Computed values

Task: estimate the DFT-r2SCAN result for Ti₂NbVO₈ (010) (space group Imm2, orthorhombic) (9.8 Å film).
Answer: density of states within about 0.2 eV of the Fermi level 0.108 states/eV per atom, spin polarisation near the Fermi level 98.13 % and largest spin moment on one atom 1.495 μB

Q: What does optB86b-vdW give for Ni2CuSn (space group Pmmm)?
A: The density of states within about 0.4 eV of the Fermi level is 0.566 states/eV per atom.

Task: estimate the HISS result for Zr₃Ti₂TaN₆ (010) (space group C2/m, monoclinic) (4.7 Å film) (remark: doubtful: it includes the strain energy of another functional's geometry).
Answer: surface energy 2.82 J/m²

Task: estimate the vdW-DF-cx result for osmium incorporated on the iron sublattice in Mn₃Fe₂Ge₃ (space group P6₃/mcm, hexagonal) (1 in 8) (remark: doubtful: it includes the strain energy of another functional's geometry).
Answer: substitution energy 0.89 eV

Q: What does SG4 give for the (10-11) surface of La2Pd6In (space group P-3m1) (15.5 Å film)?
A: The work function is 2.80 eV.

Q: What does r²SCAN+rVV10 give for InNbO₄ (110) (space group C2/m, monoclinic) (11.1 Å film) (remark: doubtful: it includes the strain energy of another functional's geometry)?
A: The surface energy is 0.90 J/m².

Task: estimate the PET-OMat-S+D3(BJ) (machine-learned potential) result for CsRbPdSe₂ (100) (space group Imm2, orthorhombic) (15.3 Å film).
Answer: surface energy 0.75 J/m²

Q: What does SG4 give for Mo2V3Co (space group R-3m)?
A: The volume is 13.3 Å³ per atom.

Task: estimate the GAM result for gold incorporated on the copper sublattice in YCu₄Ga₈ (space group C2/m, monoclinic) (1 in 8).
Answer: density of states within about 0.4 eV of the Fermi level 0.295 states/eV per atom

Q: What does DFT-r2SCAN give for Ti₅AlPb₂ (101) (space group I4/mcm, tetragonal) (6.9 Å film)?
A: The density of states within about 0.2 eV of the Fermi level is 1.109 states/eV per atom.

Q: What does DFT-HSE06 give for tungsten incorporated on the molybdenum sublattice (next to 8 Mo) in Ta₃Mo₅ (space group Im3̄m, cubic) (1 in 20)?
A: The density of states within about 0.4 eV of the Fermi level is 0.473 states/eV per atom.

Q: What does r²SCAN-L give for MgSc₄Zr (110) (space group P4/mmm, tetragonal) (11.3 Å film) (remark: doubtful: it includes the strain energy of another functional's geometry)?
A: The surface energy is 1.20 J/m².

Q: What does MVS give for In₃P₂As (010) (space group Cc, monoclinic) (6.3 Å film)?
A: The ionization potential is 5.64 eV.

Q: What does DFT-r2SCAN give for CsNa2H2F (space group Immm)?
A: The energy of formation is -1.14 eV per atom.

Task: estimate the SevenNet-0+D3(BJ) (machine-learned potential) result for Na₂Cu₂ZrS₄ (space group C2/m, monoclinic).
Answer: energy of formation -1.13 eV per atom

Q: What does DFT-PBEsol give for Ti2PtAl3 (space group P63/mmc)?
A: The net moment is 0.04 μB per atom.

Task: estimate the DFT-r2SCAN result for a neutral O vacancy in Ti3PtO (space group I4/mcm) (40-atom cell).
Answer: mean outward shift of the defect site's first shell of neighbours -0.050 Å and largest shift of a host atom 0.070 Å

Task: estimate the r²SCAN-L result for H substituting for N (site 4 of 4) in Hf3Ti4N7 (space group R-3m) (14.3% H).
Answer: density of states within about 0.4 eV of the Fermi level 0.405 states/eV per atom

Q: What does DFT-PBEsol give for AcBr₂I (110) (space group Cmcm, orthorhombic) (8.9 Å film)?
A: The calculated smallest direct gap is 3.072 eV.

Q: What does vdW-DF-cx give for Ta₅Mn₄Rh (101) (space group P4/mmm, tetragonal) (11.8 Å film)?
A: The work function is 3.58 eV.

Task: estimate the LDA+U result for the (110) surface of Sr2V2O7 (space group C2/m) (17.6 Å film).
Answer: ionization potential 6.21 eV

Q: What does DFT-PBEsol give for Fe₅GaAl₄ (101) (space group P4/mmm, tetragonal) (8.4 Å film)?
A: The net moment is 0.56 μB per atom.

Task: estimate the HISS result for Y₃Pt (001) (space group Pnma, orthorhombic) (6.4 Å film).
Answer: calculated band gap 0.00 eV

Q: What does r²SCAN+SOC give for lutetium incorporated on the lanthanum sublattice in LaCo₄B₄ (space group P4₂/n, tetragonal) (1 in 4)?
A: The density of states within about 0.4 eV of the Fermi level is 0.488 states/eV per atom.

Task: estimate the SevenNet-l3i5 (machine-learned potential) result for Sc₅SnTe₅ (010) (space group C2/m, monoclinic) (8.7 Å film).
Answer: surface energy 0.31 J/m²

Task: estimate the DFT-HSE06 result for Ga₅NPAs₃ (space group Cm, monoclinic).
Answer: calculated widest gap near the Fermi level 0.664 eV and calculated gap between filled and empty levels 0.664 eV

Q: What does MS0 give for RbLiHgF₆ (space group P312, trigonal) (remark: doubtful: it includes the strain energy of another functional's geometry)?
A: The energy of formation is -1.75 eV per atom.

Q: What does DFT-PBEsol give for Pd₃Ag (111) (space group Pm3̄m, cubic) (9.0 Å film)?
A: The surface energy is 1.50 J/m².

Task: estimate the r²SCAN+rVV10 result for Sc₃Ru₂Cu (110) (space group P4/mmm, tetragonal) (9.1 Å film).
Answer: work function 4.10 eV

Q: What does DFT (LDA) give for RbLi₂BiCl₆ (space group R3̄, rhombohedral)?
A: The hole mass (harmonic mean over directions) is 2.948 m_e.

Task: estimate the vdW-DF-cx result for a (110) film of Sc2NiGa (about 9 Å thick (on the ordered crystal's own axes)).
Answer: density of states within about 0.2 eV of the Fermi level 0.821 states/eV per atom

Q: What does DFT-PBEsol give for YCuZn (101̄0) (space group P6̄2m, hexagonal) (18.3 Å film)?
A: The calculated band gap is 0.00 eV.